First-principles data

compound & space group & case & method & remark & result \\
\hline
Al$_{2}$PdIr$_{2}$FeTi$_{2}$ & #115 & neutral Ti antisite on the Ir site (TiIr) (14-fold site), simulation box of 32 atoms & r2SCAN & doubtful & density of states within about 0.4 eV of the Fermi level 0.423 states/eV per atom; spin polarisation near the Fermi level 9.59 %; net spin moment of the cell 3.762 μB; largest spin moment on one atom 1.975 μB \\
Al$_{2}$EuGe$_{2}$ (11$\bar{2}$0) surface & #164 & 4.2 Å thick film & HSE12 & - & largest spin moment on one atom 6.972 μB \\
Zn$_{2}$AuBaSi & #107 & Al substitutional on Zn (AlZn), 1 in every 10 substituted & r2SCAN & - & density of states within about 0.4 eV of the Fermi level 0.358 states/eV per atom \\
AgLa$_{2}$Si (010) surface & #11 & 8.8 Å thick film & PBEsol & - & density of states within about 0.2 eV of the Fermi level 0.978 states/eV per atom \\
NbTaAg$_{6}$S$_{8}$ & #115 & neutral Cu at an interstitial site (Cu$_{\mathrm{i}}$), 32 atoms per supercell, pure elements as reference & r2SCAN & - & defect formation energy 1.2 eV \\
Al$_{2}$ZnPd$_{4}$La & #166 & - & HSE06 & - & density of states within about 0.4 eV of the Fermi level 0.367 states/eV per atom \\
SnCo$_{4}$Mn$_{4}$Ti$_{4}$Ge$_{3}$ & #215 & - & SOGGA & - & energy of mixing from TiMnCoGe and TiMnCoSn in the F-43m structure 14.94 meV/atom \\
Fe3Al & - & (10-10) film, about 9 Å thick ({10-10} on the underlying hexagonal axes), with Ru for the outermost Fe & LDA & - & density of states within about 0.2 eV of the Fermi level 0.983 states/eV per atom; spin polarisation near the Fermi level 5.27 %; largest spin moment on one atom 1.882 μB \\
Cu$_{4}$As (110) surface & #87 & 12.3 Å thick film & HSEsol & - & work function 4.0 eV \\
CuNi$_{2}$Co (11$\bar{2}$0) surface & #166 & 3.7 Å thick film & r2SCAN & - & surface energy 2.3 J/m² \\
Cs2YbCl4 & I4/mmm & - & r2SCAN & - & volume 36 Å³ per atom \\
D019 WIr3 & P63/mmc & Pt substituting for Ir, 1 in 18 & HSE06 & - & density of states within about 0.4 eV of the Fermi level 0.452 states/eV per atom \\
Ta2Si & I4/mcm & Cd substituting for Ta, 1 in 16 & r2SCAN & - & substitution energy 2.5 eV \\
WSTe (110) surface & #216 & 9.0 Å thick film & HSE06 & - & density of states within about 0.2 eV of the Fermi level 0.239 states/eV per atom \\
Hf$_{4}$CN$_{3}$ & #12 & neutral Hf vacancy (VHf) (site 4 of 4), simulation box of 48 atoms & HSE06 & - & density of states within about 0.4 eV of the Fermi level 0.195 states/eV per atom \\
VPt12Pd3 & P4/mmm & - & PBEsol & - & bulk modulus 272 GPa \\
Mn$_{2}$ErSi$_{2}$ & #139 & La substitutional on Er (LaEr), 1 in every 5 substituted & PBEsol & - & substitution energy 0.3 eV \\
ZrSr$_{2}$GeO$_{6}$ & #225 & - & r²SCAN0 & - & theoretical widest gap near the Fermi level 7.097 eV; theoretical gap between filled and empty levels 7.097 eV \\
CaZn2AlSi & I-4m2 & (100) surface, 4.0 Å film & PET-OMAD-S (machine-learned potential) & - & surface energy 0.9 J/m² \\
Mo$_{15}$Sr & #166 & widely separated impurity pair & r2SCAN & doubtful & interaction energy of the pair (negative for attraction) 0.198 eV \\
CdAs$_{2}$ (cadmium diarsenide) & #98 & Nb substitutional on Cd (NbCd), 1 in every 8 substituted & LDA & doubtful: it includes the strain energy of another functional's geometry & substitution energy 1.7 eV \\
Pb$_{4}$NaCs$_{3}$ & #11 & Sb substitutional on Pb (SbPb) (5-fold site), 1 in every 16 substituted & LDA & - & theoretical gap between filled and empty levels 0.000 eV \\
Cu$_{4}$Sc$_{3}$Si$_{2}$ (10$\bar{1}$0) surface & #189 & 5.5 Å thick film & HSE06 & doubtful: it includes the strain energy of another functional's geometry & surface energy 1.9 J/m² \\
GaInPbO$_{4}$ & #74 & - & PBEsol & - & mean electron mass 0.76 electron masses \\